With r2SCAN ΔSCF on r2SCAN+rVV10 geometries, we obtain for a surface Hf atom (bonded to 6 O, and to O of the adsorbate; 1.2 Å below the adsorbate-free surface's top heavy atom) beside intact adsorbed CoCp(CO)2 on clean (001)-oriented monoclinic HfO2 surface (areal coverage of 0.95 per square nanometer) (remark: its lab check passed, but had no case like this; the surface is metastable, as it has a lower form; a bond of the surface opens; less sure for a transition metal in a compound) an initial-state contribution to the Hf 4f7/2 core-level shift relative to the substrate peak of -0.19 eV.
Calculations on the Al_La-V_O complex in hexagonal La2O3 (No. 164) (charge state +2, on three O sites of coordination 6, 4 and 4, C1 site symmetry) with RPBE at r2SCAN's lattice yield a ⟨d(Al–O)⟩ over 4 O neighbors of the defect Al of 1.825 Å.
Calculations on Au single adatom on one-layer WS2, 1.5% biaxial stretch with GGA-PBEsol (remark: the same calculation in r2SCAN+rVV10 missed its lab check on barriers) yield an activation energy for adatom hopping along the easiest direction of 0.009 eV.
Calculations on the etch step *GaBr + HBr(g) → *GaBr-Br + H (on 1 As), where Br is shared with Ga (HBr splitting its H-Br bond; once the site has reacted with 1 HBr) on pristine In0.5Ga0.5As(110) (A_cell = 1.46 nm²) with r2SCAN+rVV10 (remark: the alloy is an ordered stand-in; the molecule first splits at other atoms; the saddle covers only a later part of the step; charges from the smooth valence density) yield a total Bader charge Q of the gas-derived atoms in the TS structure of -0.78 e.
With RPBE//rev-vdW-DF2, we obtain for the reaction Cu(P(CH3)3)(acac)(g) + 3 Al(CH3)3(g) → CuAl2(s) + Al(acac)(CH3)2(g) + P(CH3)3(g) + 7 CH3(g) (acac: acetylacetonate) (remark: this method missed its lab check, putting depositions too far uphill) a reaction energy from total electronic energies of 9.22 eV, a reaction free energy at 200 °C with each gas at 1 bar of 5.64 eV, a reaction free energy at 300 °C with each gas at 1 bar of 5.02 eV and a reaction free energy at 400 °C with each gas at 1 bar of 4.41 eV.
Calculations on Ga on Si's site next to interstitial Mn in diamond cubic Si (Fd-3m) (charge 0, spin 2, about Cs symmetry, nucleus: Si with 3 Si at 2.34 to 2.39 Å, 1 Ga at 2.45 Å and 1 Mn at 2.77 Å, 2.77 Å from the atom with the most spin) with r2SCAN on HSE06 geometries yield a local spin population from Voronoi analysis of 0.021 electrons.
Calculations on an unsaturated bond on a Si atom bonded to three other Si atoms, close to the interface of Si2N2O on Si(001) (1.0 Å into the Si from interface 2, total charge 0, reaction: Si• + HF → Si-F + H) with HISS (remark: one path at one site in one model; an end point may not be fully relaxed; not checked against measurements) yield a reaction energy for infinitely separated reactants and products of 0.48 eV.
With r2SCAN+rVV10//rev-vdW-DF2, we obtain for the reaction N2H4* → NH2NH* + H* on Mo(321) precovered with 3.0 (CH3)3CN per nm² (1.67 nm² cell) (remark: the same calculation in rev-vdW-DF2 missed its lab check on clean surfaces' barriers; the layer has a lower arrangement that the search missed; the search may have missed a lower arrangement of the layer) an activation energy from the adsorbed reactant of 0.61 eV.
With TASK on r2SCAN+rVV10 geometries, we obtain for a shorted capacitor of tetragonal (P42/nmc) HfO2 (100) between RuAl(110) electrodes (8 cation planes thick, clamped to the polar phase's lattice, pseudocubic indices, fourfold axis in the plane along the polar phase's long axis, CsCl-type RuAl strained to fit the film, abrupt single-domain model) (remark: not checked against measurements; the film's middle turned polar) an out-of-plane electric field strength in the film of 1.1 MV/cm.
Calculations on a Ga atom (with a share of the trapped electrons; neighbours O at 1.83, 1.94 and 1.98 Å; nearest metal In at 2.72 Å; 3.02 Å from the defect) at an O vacancy (charge 0; the missing O was bonded to 2 In, 1 Ga and 1 Zn; nearest metals In at 2.3 Å, In at 2.4 Å, Zn at 2.5 Å, Ga at 3.0 Å and Zn at 3.2 Å) in In-Ga-Zn oxide (amorphous, 2:1:3 metal atomic ratio) with LAK ΔSCF on r2SCAN geometries (remark: not checked against measurements; a learned potential made the glass) yield a Ga 2p XPS binding energy shift vs. the mean over Ga atoms in the defect-free film of -0.40 eV.
Calculations on the band of the Si-O stretch of OH bonded to Si (mixed with the bend of OH bonded to Si; motion of the slab's own bonds; 6 modes per cell) at the reacting site before the step O-H* + Mo(NMe2)4 → O-Mo(NMe2)3* + HNMe2 on (101) surface of α-cristobalite SiO2 with 4.9 Q³ silanols/nm² (1.6 nm² per periodic cell) with rev-vdW-DF2 (remark: not checked against measurements) yield an out-of-plane IR intensity per cell of 410 km/mol.
With r²SCAN, we obtain for the bound Ar–vacancy pair, with the vacancy on the Sc site, in cubic ScAl (No. 221) (argon with 8 Al and 6 Sc in its coordination shell) (remark: rough, from a coarse k-mesh) a V_rel of 13.0 Å³.
With r²SCAN, we obtain for an O atom (bonded to 2 Ga and 1 Zn; 2.70 Å from the defect) at interstitial H (charge -1; as a hydroxyl; nearest metals Ga at 2.4 Å, Ga at 2.4 Å, In at 3.0 Å, In at 3.0 Å and Zn at 3.3 Å) in In-Ga-Zn oxide (amorphous, 3:1:1 metal atomic ratio) (remark: such values missed their lab check; a learned potential made the glass; metals trap two of the electrons, and in HSE06 such forms are almost never as stable as charge +1; includes a lasting rearrangement of the glass) a NQCC C_Q for ¹⁷O of 5.76 MHz and an EFG asymmetry parameter η of 0.38.
Calculations on argon diffusing interstitially in orthorhombic RhSi (No. 62) (stable site: Ar in place of Si, Si pushed out, slowest path, the [100] direction) with RPBE + harmonic transition-state theory on rescaled r2SCAN geometries and vibrations (remark: not checked against measurements; the small cell strains the interstitial, raising its energy; the small cell strains the saddle, raising its energy; one saddle of the network is mostly a move of host atoms, with an assumed prefactor; a lower path may have been missed; most of the impurity would be trapped at vacancies, so a measured diffusivity would be lower) yield a log10 of the diffusion coefficient in m²/s at 100 °C of -27.1, a log10 of the diffusion coefficient in m²/s at 400 °C of -17.7, a log10 of the diffusion coefficient in m²/s at 800 °C of -13.4, an effective activation energy of diffusivity, −k_B d(ln D)/d(1/T), at 400 °C of 1.55 eV and a base-10 logarithm of the Arrhenius prefactor for diffusion in m²/s at 400 °C of -6.1.
Calculations on the etch step *TaOCl2 + *Cl → TaOCl3(g) (the Ta is an adatom, and takes Cl from the terrace) on Ta(110) bearing 0.8 terrace Cl per nm² (1.23 nm² slab cell) with r2SCAN+rVV10 yield a Bader charge of the reacting Ta at the TS of 1.18 e and a Bader charge of the reacting Cl at the TS of -0.72 e.
Calculations on the La_Zr-H_i complex in monoclinic ZrO2 (charge -1, spin 1/2, about C1 symmetry, nucleus: La with 7 O at 2.26 to 2.46 Å, part of the defect, 3.61 Å from the atom with the most spin) with HSE (remark: this charge is never the stable one) yield a local spin population from Voronoi analysis of 0.005 electrons, an atomic d spin population ρ_d (PAW sphere) of 0.002 electrons and a f-electron spin density integrated over the atomic PAW sphere of 0.002 electrons.
Calculations on an O atom (bonded to 1 In, 1 Ga and 1 Zn; 3.54 Å from the defect) at an O vacancy (charge +2; the missing O was bonded to 2 In, 1 Ga and 1 Zn; nearest metals In at 2.3 Å, In at 2.5 Å, Ga at 2.5 Å, Zn at 2.5 Å and In at 3.3 Å) in In-Ga-Zn oxide (amorphous, 1:2:1 metal atomic ratio) with r²SCAN (remark: not checked against measurements; a learned potential made the glass; without the cell's charged background, about 0.2 eV higher per unit of positive charge; with the core hole its sign may differ) yield an O 1s XPS binding energy shift (initial-state approximation) referenced to the mean of all O sites in the defect-free film of -0.08 eV and an initial-state O 1s core-level binding energy shift relative to the same atom in the defect-free structure of 0.18 eV.
With LAK on r2SCAN geometries, we obtain for an O atom (bonded to 3 Ga; 2.81 Å from the defect) at an O vacancy holding two H (charge +2; as one H on metal and a hydroxyl; the missing O was bonded to 2 In and 2 Ga; nearest metals Ga at 1.8 Å, Ga at 1.9 Å, In at 2.7 Å, In at 3.2 Å and Ga at 3.5 Å) in amorphous In-Ga oxide (In:Ga = 2:1) (remark: such values missed their lab check; a learned potential made the glass; includes a lasting rearrangement of the glass) a NQCC C_Q for ¹⁷O of 6.66 MHz.
Calculations on a 3-atom Zn cluster on bare TiN(100) (lowest flat-lying form) with r2SCAN+rVV10 yield a shortest Zn-Zn distance in the cluster of 2.49 Å, a nearest-neighbour distance to surface N of 2.18 Å, a net Bader charge of the cluster of -0.26 e, a total Hirshfeld spin moment of the cluster of 0.0 μ_B and an E_adh, frozen free-cluster reference (positive = bound) of 1.94 eV.
Calculations on the reaction NiCp(NO)* → Ni(NO)* + (Cp)* on Ni-terminated δ-Ni2Si(100) (axes b < a < c) precovered with 22.9 Ni per nm² (slab cell with a surface area of 1.05 nm²) with r2SCAN+rVV10//rev-vdW-DF2 (remark: the same calculation in rev-vdW-DF2 missed its lab check on clean surfaces' barriers; the saddle has no imaginary mode on a rigid slab; may include the slab's own magnetism; the clean surface was searched harder than the layer) yield a ΔE_a,app (covered − clean), with gas-phase reference states of -1.67 eV.
Calculations on gaseous HfF2(OH)2 (name: difluorodihydroxohafnium) with binary-encounter-Bethe (BEB) theory on G0W0 levels//ωB97X-D3(BJ) (remark: not checked against measurements) yield a peak electron-impact TICS of 10.3 Å² and an electron impact energy at maximum σ_ion of 100 eV.
With harmonic transition-state theory on r2SCAN+rVV10//rev-vdW-DF2, we obtain for the decomposition of adsorbed Al(CH3)3 to adsorbed Al(CH3)2 and CH3 over Al/Rh-terminated RhAl(110) with 15.8 preadsorbed rhodium atoms per square nanometer (slab cell with a surface area of 1.01 nm²) (remark: the same calculation in rev-vdW-DF2 missed its lab check on clean surfaces' barriers; an adsorbed state may be short-lived; only an estimate, as no saddle converged; further bonds break past the saddle) a log10 of the site-normalized backward rate constant in s⁻¹ at unit coverages, 300 °C of 9.8.
With HSE, we obtain for an O vacancy close to the o-Hf0.5Zr0.5O2(100)/a-Al2O3 heterointerface (site in the amorphous Al2O3 film, 1.0 Å off interface 2, bonds to 2 aluminum and 1 zirconium) (remark: one site in one model) a total spin magnetic moment (q = 0) of 0.00 μ_B and a minimum Al–Al distance across the vacancy (q = 0) of 2.98 Å.
With PBEsol on HSE06 geometries, we obtain for an O vacancy (charge +2; 2.6 Å into the amorphous SiO2 from the interface; nearest its centre are Si at 2.0 Å, Si at 2.1 Å and O at 2.1 Å) in a stack of SiO2/4H-SiC(1-100) (remark: atoms' shifts narrowly missed their lab check; one small model of the interface) an initial-state O 1s BE with the defect minus that without it, for one atom 2.8 Å from the defect center of 1.06 eV, an initial-state C 1s BE with the defect minus that without it, for one atom 3.0 Å from the defect center of 1.53 eV, an initial-state O 1s BE with the defect minus that without it, for one atom 3.0 Å from the defect center of 2.35 eV, an initial-state O 1s BE with the defect minus that without it, for one atom 3.5 Å from the defect center of 0.80 eV, an initial-state Si 2p BE with the defect minus that without it, for one atom 3.5 Å from the defect center of 1.24 eV and an initial-state C 1s BE with the defect minus that without it, for one atom 3.5 Å from the defect center of 0.89 eV.